{"compound": "cadmium titanium tin oxide Cd₂TiSnO₆", "space_group": "R3, rhombohedral", "method": "GGA-PBE", "remark": "doubtful: it includes the strain energy of another functional's geometry", "mixing energy relative to CdSnO₃ and CdTiO₃ in the R-3 structure [meV/atom]": 25.79}